{"formula": "H₂KNaS₂", "sg": "No. 12", "xc": "r2SCAN+rVV10", "Vzz at the S nucleus [×10²¹ V/m²]": 17.9, "S-site field-gradient asymmetry parameter": 0.00, "S quadrupolar coupling magnitude [MHz]": 30.0, "highest S NQR frequency [MHz]": 15.0}
{"formula": "Sc3MgAl2", "sg": "P4/mmm", "xc": "DFT (r2SCAN)", "Sc 3d partial density of states at the Fermi level per eV per Sc atom": 0.88, "Al 3p partial density of states at the Fermi level per eV per Al atom": 0.18}